| Crystal | System | Method | Remark | m_Hirshfeld(Na) [μ_B] | net magnetic moment (spin) [μ_B] |
|---|---|---|---|---|---|
| one Na atom on free-standing pristine monolayer 1H-WSe2, at 4% biaxial tension | in its adsorbed configuration | r²SCAN+rVV10 | the spin state depends on the k-mesh | 0.00 | 1 |